Formula; Symmetry; Case; Theory; Remark; Result; measured
GaAu₂Sr(112̄0) surface; P6₃/mmc; 11.3 Å slab; HSE06; doubtful: it includes the strain energy of another functional's geometry; specific surface energy 0.77 J/m^2; -
RhCo2Pt; I-4m2; (100) surface, 7.4 Å film; r2SCAN+rVV10; -; "average DOS within approximately ±0.2 eV of the Fermi level 0.933 states/eV per atom; electron spin polarization in an energy window around EF -50.03 %; maximum local spin moment 2.203 μ_B"; -
Cu₂BaO₂; I4₁/amd; Zr_Cu, substituted fraction x = 1/12; r2SCAN; -; "c-axis lattice parameter 9.875 Å; average bond length at the dopant site (2 nearest neighbors) 2.036 Å; ΔV_atom/V_atom 4.344 %"; -
4H hexagonal Ag(112̄0) surface; -; 8.6 Å slab; EAM (force field); -; specific surface energy 1.08 J/m^2; Ag (Fm-3m): mean surface energy 1.12 J/m² (solid at melting point)
Sn₃Ge₈Si₃; Cm; Ga_Ge (site 5 of 8), substituted fraction x = 1/16; BEEF-vdW; doubtful: it includes the strain energy of another functional's geometry; substitution energy -0.08 eV; -
Fe2Sb3; R-3c; (10-11) surface, 7.8 Å film; AM05; doubtful: it includes the strain energy of another functional's geometry; specific surface energy 1.33 J/m^2; -
MgHgZn2Se4; I-4; -; PBEsol; -; atomic volume 24.7 Å^3/atom; -
TlNaKPO₄; I4̄; -; PBEsol; doubtful: the cell and its end members may not have kept one structure; excess enthalpy over a mechanical mixture of I4̄2m Na₂TlPO₄ and I4̄2m K₂TlPO₄ -5.009 meV per atom; -